formula, symmetry, method, "birefringence Δn (λ = 248 nm, HSE06 bands)", HSE06 refractive index at 248 nm
hexagonal MnSe (manganese(II) selenide), P63mc, HSE06, 0.265, 2.87
trigonal NaLiMnTe2, P3m1, HSE06, 0.323, 2.77